Computed values

CsRbHgF6 (P3m1, no. 156), neutral Li interstitial defect, relative to the pure elements, supercell of 27 atoms by PBEsol => defect formation enthalpy ΔH$_{f}$ -5.08 eV
tetragonal Hf$_{2}$NbGe (P4/mmm), point defect Hf$_{Ge}^{×}$, pure-element reservoirs, 32-atom supercell by r²SCAN-L (remark: doubtful: it includes the strain energy of another functional's geometry) => defect formation enthalpy ΔH$_{f}$ 2.15 eV